Computed values

An O atom (bonded to 1 In and 3 Zn; 3.09 Å from the defect) at an O vacancy (charge 0; the missing O was bonded to 1 Ga and 3 Zn; nearest metals Zn at 1.4 Å, Zn at 1.6 Å, Zn at 2.0 Å, Ga at 2.5 Å and Zn at 2.9 Å) in a-In–Ga–Zn–O with cation ratio In:Ga:Zn = 1:3:6 was studied in LAK on r2SCAN geometries (remark: such values missed their lab check; a learned potential made the glass), where its ¹⁷O quadrupole coupling constant (C_Q) equals 1.92 MHz.
An O atom (bonded to 2 In, 1 Ga and 1 Zn at 1.94 to 2.24 Å) in amorphous InGaZnO4 cooled from the melt at 270 K/ps (non-defective cell, melt-quench realization 3) was studied in r2SCAN with semicore states (remark: such values missed their lab check; a learned potential made the glass), where its ¹⁷O quadrupole coupling constant (C_Q) equals -1.55 MHz.
Within HSE06 on r2SCAN geometries, an O atom (bonded to 3 In and 1 Ga; 3.72 Å from the defect) at interstitial H (charge -1; as a hydroxyl; nearest metals Ga at 2.6 Å, In at 2.6 Å, In at 2.6 Å, In at 2.7 Å and In at 3.2 Å) in In-Ga-O in the amorphous phase (In:Ga at. ratio 1:1) (remark: such values missed their lab check; a learned potential made the glass; it may ionize in a larger cell; metals trap two of the electrons, and in HSE06 such forms are almost never as stable as charge +1) is found to have a ¹⁷O quadrupole coupling constant (C_Q) of 2.45 MHz.
Within HSE06 on r2SCAN geometries, an O atom (bonded to 3 In and 1 Ga; 2.84 Å from the defect) at an O vacancy holding two H (charge 0; as two H on metals; the missing O was bonded to 2 In, 1 Ga and 1 Zn; nearest metals Zn at 1.9 Å, In at 2.2 Å, Ga at 2.3 Å, In at 2.6 Å and Zn at 3.1 Å) in a-In–Ga–Zn–O with cation ratio In:Ga:Zn = 2:1:2 (remark: such values missed their lab check; a learned potential made the glass; includes a lasting rearrangement of the glass) is found to have a ¹⁷O quadrupole coupling constant (C_Q) of 1.40 MHz.
Within LAK on r2SCAN geometries, an O atom (bonded to 3 In; 3.28 Å from the defect) at an O vacancy (charge +2; the missing O was bonded to 3 In; nearest metals In at 2.4 Å, In at 2.6 Å, In at 2.8 Å, In at 3.8 Å and In at 3.9 Å) in a-In2O3 (remark: such values missed their lab check; a learned potential made the glass) is found to have a ¹⁷O quadrupole coupling constant (C_Q) of 2.19 MHz.
An O atom (bonded to 1 In and 3 Zn; 2.67 Å from the defect) at interstitial H (charge -1; as H on metal; nearest metals Ga at 1.7 Å, In at 2.1 Å, In at 2.4 Å, Zn at 2.8 Å and In at 3.0 Å) in a-In–Ga–Zn–O with cation ratio In:Ga:Zn = 1:2:1 was studied in DFT-r2SCAN (remark: such values missed their lab check; a learned potential made the glass; usually not the lowest form at this charge; includes a lasting rearrangement of the glass), where its ¹⁷O quadrupole coupling constant (C_Q) equals 1.66 MHz and its electric field gradient asymmetry parameter equals 0.42.
An O atom (bonded to 1 In and 3 Zn; 3.15 Å from the defect) at interstitial H (charge -1; as a hydroxyl; nearest metals Zn at 2.4 Å, Zn at 2.5 Å, Zn at 2.5 Å, Zn at 2.5 Å and Zn at 2.6 Å) in In-Zn-O in the amorphous phase (In:Zn at. ratio 1:5) was studied in LAK on r2SCAN geometries (remark: such values missed their lab check; a learned potential made the glass; it may ionize in a larger cell; metals trap two of the electrons, and in HSE06 such forms are almost never as stable as charge +1), where its ¹⁷O quadrupole coupling constant (C_Q) equals -1.74 MHz.
An O atom (bonded to 1 Ga and 3 Zn; 2.83 Å from the defect) at interstitial H (charge -1; as H on metal; nearest metals Zn at 1.7 Å, Zn at 1.8 Å, Zn at 2.4 Å, Zn at 2.6 Å and Zn at 2.6 Å) in a-In–Ga–Zn–O with cation ratio In:Ga:Zn = 1:1:4 was studied in HSE06 on r2SCAN geometries (remark: such values missed their lab check; a learned potential made the glass; usually not the lowest form at this charge), where its ¹⁷O quadrupole coupling constant (C_Q) equals 2.98 MHz.
An O atom (bonded to 2 Ga; 3.01 Å from the defect) at an O vacancy holding one H (charge +1; as H on metal; the missing O was bonded to 4 Ga; nearest metals Ga at 1.8 Å, Ga at 2.1 Å, Ga at 2.2 Å, Ga at 2.3 Å and Ga at 3.4 Å) in a-Ga2O3 was studied in DFT-r2SCAN (remark: such values missed their lab check; a learned potential made the glass), where its ¹⁷O quadrupole coupling constant (C_Q) equals -5.60 MHz and its electric field gradient asymmetry parameter equals 0.70.
An O atom (bonded to 4 Zn; 1.81 Å from the defect) at an O vacancy holding two H (charge +2; as one H on metal and a hydroxyl; the missing O was bonded to 3 In and 1 Zn; nearest metals Zn at 1.9 Å, In at 2.2 Å, In at 2.2 Å, In at 2.7 Å and Zn at 3.3 Å) in In-Zn-O in the amorphous phase (In:Zn at. ratio 1:1) was studied in DFT-r2SCAN (remark: such values missed their lab check; a learned potential made the glass; the structure isn't a minimum in HSE06), where its ¹⁷O quadrupole coupling constant (C_Q) equals 2.12 MHz and its electric field gradient asymmetry parameter equals 0.23.
An O atom (of a hydroxyl; neighbours In at 2.15 Å (which has 5 O), In at 2.22 Å (7 O); H at 0.980 Å; 0.98 Å from the defect) at interstitial H (charge -1; as a hydroxyl; nearest metals Zn at 2.4 Å, In at 2.7 Å, In at 2.8 Å, Ga at 2.9 Å and In at 3.1 Å) in amorphous In-Ga-Zn oxide (In:Ga:Zn = 2:2:1) was studied in HSE06 on r2SCAN geometries (remark: such values missed their lab check; a learned potential made the glass; metals trap two of the electrons, and in HSE06 such forms are almost never as stable as charge +1; the sign means little, as η is near 1), where its ¹⁷O quadrupole coupling constant (C_Q) equals -5.22 MHz and its electric field gradient asymmetry parameter equals 0.93.
An O atom (neighbours Zn at 1.93 Å (which has 3 O), Zn at 2.00 Å (4 O), In at 2.09 Å (5 O), In at 2.13 Å (6 O); 2.77 Å from the defect) at an O vacancy holding one H (charge +1; as H on metal; the missing O was bonded to 2 In and 2 Zn; nearest metals Zn at 1.8 Å, Zn at 2.3 Å, In at 2.5 Å, In at 2.6 Å and Zn at 2.8 Å) in In-Zn-O in the amorphous phase (In:Zn at. ratio 1:3) was studied in LAK on r2SCAN geometries (remark: such values missed their lab check; a learned potential made the glass), where its ¹⁷O quadrupole coupling constant (C_Q) equals 3.74 MHz and its electric field gradient asymmetry parameter equals 0.38.
Within HSE06 on r2SCAN geometries, an O atom (bonded to 2 In, 1 Ga and 1 Zn; 3.43 Å from the defect) at an O vacancy holding one H (charge +1; as H on metal; the missing O was bonded to 1 In, 1 Ga and 1 Zn; nearest metals Ga at 1.7 Å, Zn at 2.1 Å, In at 2.1 Å, In at 3.6 Å and In at 3.8 Å) in a-In–Ga–Zn–O with cation ratio In:Ga:Zn = 2:1:1 (remark: such values missed their lab check; a learned potential made the glass) is found to have a ¹⁷O quadrupole coupling constant (C_Q) of 1.70 MHz.
Within HSE06 on r2SCAN geometries, an O atom (bonded to 3 In and 1 Ga; 3.80 Å from the defect) at interstitial H (charge -1; as a hydroxyl; nearest metals Ga at 2.3 Å, Zn at 2.5 Å, Ga at 2.6 Å, In at 2.8 Å and In at 2.8 Å) in amorphous In-Ga-Zn oxide (In:Ga:Zn = 3:2:1) (remark: such values missed their lab check; a learned potential made the glass; metals trap two of the electrons, and in HSE06 such forms are almost never as stable as charge +1; includes a lasting rearrangement of the glass) is found to have a ¹⁷O quadrupole coupling constant (C_Q) of 2.34 MHz.
Within DFT-r2SCAN, an O atom (bonded to 1 In and 2 Ga at 1.81 to 2.20 Å) in In-Ga-O in the amorphous phase (In:Ga at. ratio 1:5) (non-defective cell, melt-quench realization 1) (remark: such values missed their lab check; a learned potential made the glass) is found to have a ¹⁷O quadrupole coupling constant (C_Q) of -4.47 MHz and an electric field gradient asymmetry parameter of 0.35.
An O atom (bonded to 1 In and 2 Zn; to 2 In and 2 Zn without the defect; 2.96 Å from the defect) at an O vacancy (charge +2; the missing O was bonded to 1 In, 1 Ga and 1 Zn; nearest metals Zn at 2.4 Å, Ga at 2.7 Å, In at 2.8 Å, Zn at 3.2 Å and Zn at 3.3 Å) in amorphous In-Ga-Zn oxide (In:Ga:Zn = 5:1:6) was studied in DFT-r2SCAN (remark: such values missed their lab check; a learned potential made the glass), where its ¹⁷O quadrupole coupling constant (C_Q) equals 3.61 MHz and its electric field gradient asymmetry parameter equals 0.56.
Within LAK on r2SCAN geometries, an O atom (bonded to 2 Ga and 1 Zn; 3.27 Å from the defect) at an O vacancy (charge +2; the missing O was bonded to 2 Ga and 1 Zn; nearest metals Ga at 1.7 Å, Zn at 1.9 Å, Ga at 1.9 Å, Zn at 3.3 Å and In at 3.3 Å) in a-In–Ga–Zn–O with cation ratio In:Ga:Zn = 1:1:2 (remark: such values missed their lab check; a learned potential made the glass; the structure isn't a minimum in HSE06; includes a lasting rearrangement of the glass) is found to have a ¹⁷O quadrupole coupling constant (C_Q) of 5.27 MHz.
Within LAK on r2SCAN geometries, an O atom (bonded to 2 Ga and 1 Zn; 2.63 Å from the defect) at an O vacancy holding one H (charge -1; as H on metal; the missing O was bonded to 3 Ga; nearest metals Ga at 1.8 Å, Ga at 2.4 Å, Ga at 2.5 Å, Ga at 2.6 Å and Zn at 3.0 Å) in amorphous Ga-Zn oxide (Ga:Zn = 2:1) (remark: such values missed their lab check; a learned potential made the glass; metals trap two of the electrons, and in HSE06 such forms are almost never as stable as charge +1) is found to have a ¹⁷O quadrupole coupling constant (C_Q) of 4.60 MHz.
Within HSE06 on r2SCAN geometries, an O atom (bonded to 2 In and 2 Ga; 2.84 Å from the defect) at an O vacancy holding one H (charge +1; as H on metal; the missing O was bonded to 3 In; nearest metals In at 2.1 Å, In at 2.1 Å, In at 2.1 Å, Ga at 3.5 Å and In at 3.8 Å) in a-In–Ga–Zn–O with cation ratio In:Ga:Zn = 3:1:1 (remark: such values missed their lab check; a learned potential made the glass) is found to have a ¹⁷O quadrupole coupling constant (C_Q) of 4.38 MHz.
An O atom (bonded to 1 In and 3 Ga at 1.86 to 2.16 Å) in In-Ga-O in the amorphous phase (In:Ga at. ratio 1:2) (non-defective cell, melt-quench realization 1) was studied in LAK on r2SCAN geometries (remark: such values missed their lab check; a learned potential made the glass), where its ¹⁷O quadrupole coupling constant (C_Q) equals 2.48 MHz.
Within HSE06 on r2SCAN geometries, an O atom (bonded to 3 In at 2.03 to 2.11 Å) in a-In–Ga–Zn–O with cation ratio In:Ga:Zn = 5:1:3 (non-defective cell, melt-quench realization 4) (remark: such values missed their lab check; a learned potential made the glass) is found to have a ¹⁷O quadrupole coupling constant (C_Q) of 6.12 MHz.
An O atom (bonded to 3 In and 1 Ga at 1.87 to 2.21 Å) in In-Ga-O in the amorphous phase (In:Ga at. ratio 3:1) (non-defective cell, melt-quench realization 4) was studied in LAK on r2SCAN geometries (remark: such values missed their lab check; a learned potential made the glass; the sign means little, as η is near 1), where its ¹⁷O quadrupole coupling constant (C_Q) equals -2.58 MHz.
Within DFT-r2SCAN, an O atom (bonded to 3 In; 3.18 Å from the defect) at an O vacancy holding one H (charge -1; as H on metal; the missing O was bonded to 3 In and 1 Zn; nearest metals In at 1.7 Å, In at 2.0 Å, In at 2.3 Å, In at 3.5 Å and In at 3.9 Å) in a-In–Ga–Zn–O with cation ratio In:Ga:Zn = 10:1:1 (remark: such values missed their lab check; a learned potential made the glass; it may ionize in a larger cell; metals trap two of the electrons, and in HSE06 such forms are almost never as stable as charge +1) is found to have a ¹⁷O quadrupole coupling constant (C_Q) of 5.16 MHz and an electric field gradient asymmetry parameter of 0.84.
An O atom (bonded to 4 Zn; 2.77 Å from the defect) at interstitial H (charge +1; as a hydroxyl; nearest metals Ga at 2.3 Å, Zn at 2.3 Å, Ga at 2.4 Å, Ga at 2.6 Å and Zn at 2.8 Å) in amorphous Ga-Zn oxide (Ga:Zn = 1:1) was studied in DFT-r2SCAN (remark: such values missed their lab check; a learned potential made the glass), where its ¹⁷O quadrupole coupling constant (C_Q) equals -2.87 MHz and its electric field gradient asymmetry parameter equals 0.47.